Calculated properties

Task: estimate the rev-vdW-DF2 result for HCOO(ads) on Rh(211) with an initial acetylacetonate coverage of 1.7 per nm² (1.78 nm² cell, acac: acetylacetonate).
Answer: shortest O-Rh distance (adsorbate O, surface Rh) 2.07 Å, O–C bond distance in the adsorbate 1.27 Å and C–H bond distance in the adsorbate 1.11 Å

Task: estimate the LAK ΔSCF on r2SCAN geometries result for an O atom (neighbours Ga at 1.92 Å (which has 6 O), Ga at 2.04 Å (5 O), In at 2.12 Å (6 O), In at 2.28 Å (6 O)) in amorphous mixed oxide of indium, gallium and zinc in the atomic proportions 1:4:1 (melt-quench model no. 8, without defects) (remark: not checked against measurements; a learned potential made the glass).
Answer: oxygen 1s core-level binding energy minus its mean value in the film without defects -0.31 eV

Q: What does r2SCAN+rVV10 give for a single Si atom adsorbed on Cu(110) (remark: not checked against measurements)?
A: The energy of adsorption from the free atom (negative for stable adsorption) is -5.287 eV.

Q: What does r2SCAN+rVV10 give for antipolar o-HfO2 (Pbca) with Ti substituted at 12.5% of the cation sites (in-plane lattice fixed to the polar phase's (111) plane at 0% biaxial strain, most stable orientation of this phase, one Hf28Ti4O64 special quasirandom structure)?
A: The effective coordination number of Ti is 6.5, the mean Ti bond length is 2.044 Å, the effective coordination number of Hf is 6.9, the mean Hf bond length is 2.131 Å, the effective coordination number of O is 3.4 and the mean O bond length is 2.116 Å.

Q: What does RPBE give for NiGe in Pnma (MnP-type structure, axes b < a < c, in shear on (101) along [010], other stresses relaxed) (remark: not checked against measurements; the functionals may not fail in the same way)?
A: The engineering shear strain γ at the ideal shear strength is 10.5 %.

Q: What does hybrid DFT (HSE06) give for a N_O-Ta_Zr pair in monoclinic zirconia (charge +1, spin 1/2, on the O site with 3 Zr at a mean 2.09 Å, about C1 symmetry, nucleus: O with 3 Zr at 2.06 to 2.15 Å, 2.82 Å from the atom with the most spin) (remark: this charge is never the stable one)?
A: The isotropic hyperfine interaction with the oxygen-17 nucleus is -5.27 MHz, the anisotropic part b of the ¹⁷O hyperfine interaction (A∥ = a_iso + 2b) is -3.81 MHz, the ¹⁷O NQCC is 0.56 MHz, the EFG asymmetry parameter η is 0.83, the spin density integrated over the atom's Voronoi cell is 0.022 electrons and the site-projected net spin of s character (PAW sphere) is 0.001 electrons.

Task: estimate the r2SCAN molecular dynamics result for one impact of a neutral 25 eV Ne atom on monolayer MoS2 (along the surface normal, aim point offset 0.1 Å from the uppermost Mo atom, line of flight 1.77 Å from a top-layer S and 1.80 Å from a second top-layer S, substrate at 0 K, depths positive below the host's highest atom, negative above) (remark: one trajectory, not a mean).
Answer: nearest-neighbor distance d_NN of the projectile at 32.2 fs 2.06 Å, nearest-neighbor distance d_NN of the projectile at 40.3 fs 2.61 Å, nearest-neighbor distance d_NN of the projectile at 47.9 fs 3.01 Å and nearest-neighbor distance d_NN of the projectile at 55.2 fs 3.36 Å

Task: estimate the r2SCAN ΔSCF on HSE06 geometries result for a Ga atom (bonded to 4 O at 1.81 to 1.97 Å; 2.7 Å from the defect's centre; 3.0 Å into the amorphous InGaZnO4 from the interface) at an O vacancy with added Cl (charge +1; 2.5 Å into the amorphous InGaZnO4 from the interface) in a stack of a-SiO2/a-InGaZnO4 stack (remark: atoms' shifts narrowly missed their lab check; one small model of the interface; includes a wider rearrangement of the stack).
Answer: Ga 2p chemical shift relative to the same atom in the absence of the defect 0.51 eV

Q: What does PBEsol on r2SCAN geometries give for vacancy-assisted Hf migration in cubic AlOs in Pm-3m (Hf_Os + V_Os start, lowest-energy pair with Hf on the Al site, rich limits from the elemental phases or spontaneous vacancy formation, competing phases ignored) (remark: the same calculation in r2SCAN missed its lab check; an upper bound; diffusion in real samples may be far faster)?
A: The Q with thermal equilibrium vacancies (Os-rich limit) is 4.35 eV and the Q with thermal equilibrium vacancies (Al-rich limit) is 3.64 eV.

Q: What does r2SCAN on PBEsol geometries give for randomly placed F atoms on Ni sites in cubic nickel monoaluminide in Pm-3m (c = 6.1/100 per lattice site, or 12% relative to Ni sites only) (remark: many defects may have changed form on relaxing)?
A: The g(E_F), electronic density of states per atom at the Fermi level is 0.35 states/(eV atom).

Q: What does DFT (r2SCAN) give for V_O defect in the interface region of SiO2 on GaN(1-100) (2.3 Å from interface 1 on the amorphous SiO2 side, site bound to 2 Si, Fermi energy at the GaN valence band edge, chemical potential from molecular O2) (remark: one site in one model; not checked against measurements)?
A: The formation energy for a defect charge of +2 is 3.91 eV, the formation energy for a defect charge of +1 is 5.16 eV and the formation energy for a defect charge of 0 is 5.58 eV.

Task: estimate the hybrid DFT (HSE06) result for monoclinic NiSe7Ta2 in C2/m (crystal structure from r2SCAN, cell edges b, a, c in order of increasing length) (remark: without dispersion, so weakly bound layers or chains may lie too far apart; its Fermi surface is small, so slight doping could change this greatly).
Answer: resistivity × mean free path (constant MFP, based on direction-averaged conductivity) 215 ×10⁻¹⁶ Ω m²